Calculated properties

formula, space group, system, theory, theoretical band gap [eV]
HfTiF6, "Fm-3m, No. 225", -, TPSS, 0.0
Mo4N3, "C2/m, No. 12", -, HISS, 0.0
MgAl2Se4, "R-3m, No. 166", -, rev-vdW-DF2, 1.0
MgZn5Se2Te4, "P3m1, No. 156", "biaxial ε∥ = -2.4%, (0001) plane", HSE, 1.6
Pd4Ag5, "Immm, No. 71", "biaxial ε∥ = -1.5%, (100) plane", r²SCAN, 0.0
Sr3CoPtO6, R-3c, -, DFT-LDA, 0.0
Pt3Nb2S8, "P-3m1, No. 164", -, B1WC, 2.4
CdZnTiSe4, "I-4, No. 82", -, TASK, 1.8